Calculated properties

We ran PBEsol on rescaled r2SCAN geometries on decohesion at a (111) layer of iron atoms substituting for iridium in iridium (space group Fm-3m, no. 225) (Γ_Fe = 3.91 nm⁻² (1 per 4 primitive 2D cells), cell charge q = 0, cleaved between atomic planes spaced by 2.22 Å) (remark: not checked against measurements) and found that its relaxed cleavage energy (sum over both faces) is 5.39 J m-2.